Within DFT-r2SCAN, CsNO (Amm2, no. 38) (remark: without LO-TO splitting) is found to have a maximum zone-center phonon frequency (no LO-TO splitting) of 1484 cm-1.

Within DFT-PBEsol, YGaAlN3 (P3m1, no. 156) (remark: without LO-TO splitting) is found to have a maximum zone-center phonon frequency (no LO-TO splitting) of 658 cm-1.

Within PBE+D3(BJ)+SOC, cubic SrF2 (Fm-3m) (+2% biaxial strain in the (110) plane, other dimensions held) (remark: without LO-TO splitting) is found to have a maximum zone-center phonon frequency (no LO-TO splitting) of 281 cm-1. Measurements on unstrained SrF2 (fluorite, Fm-3m) find a highest zone-centre phonon of 383 cm⁻¹ (300 K).

hcp zinc (P63/mmc, no. 194) was studied in vdW-DF (remark: without LO-TO splitting), where its maximum zone-center phonon frequency (no LO-TO splitting) equals 227 cm-1. When Zn (P63/mmc) is measured, the highest zone-centre phonon is 152 cm⁻¹ (hcp, 80 K, Γ3+ mode).

Ge5SiN8 (F-43m) was studied in SevenNet-0+D3(BJ) (machine-learned potential) (remark: without LO-TO splitting), where its maximum zone-center phonon frequency (no LO-TO splitting) equals 801 cm-1.

GaAlP2 (P3m1, no. 156) was studied in PET-MAD-S 1.6 (machine-learned potential) (remark: without LO-TO splitting), where its maximum zone-center phonon frequency (no LO-TO splitting) equals 434 cm-1.

Within PET-OMat-S (machine-learned potential), AuCuNiSn (F-43m) (remark: without LO-TO splitting) is found to have a maximum zone-center phonon frequency (no LO-TO splitting) of 159 cm-1.

molybdomenite (lead selenite) (under biaxial strain of -0.8% in the (001) plane) was studied in rVV10 (remark: without LO-TO splitting), where its maximum zone-center phonon frequency (no LO-TO splitting) equals 727 cm-1.

Within DFT-PBE, LiPtO6Cl (P312, no. 149) (remark: without LO-TO splitting) is found to have a maximum zone-center phonon frequency (no LO-TO splitting) of 693 cm-1.

NiAs-type titanium monosulfide was studied in DFT (LDA) (remark: without LO-TO splitting), where its maximum zone-center phonon frequency (no LO-TO splitting) equals 373 cm-1.

In4PAsSb2 (Pmm2, no. 25) was studied in PET-OMat-S (machine-learned potential) (remark: without LO-TO splitting), where its maximum zone-center phonon frequency (no LO-TO splitting) equals 265 cm-1.

Lu2CoZrO6 (Fm-3m, no. 225) was studied in MACE-MPA-0 (machine-learned potential) (remark: without LO-TO splitting), where its maximum zone-center phonon frequency (no LO-TO splitting) equals 847 cm-1.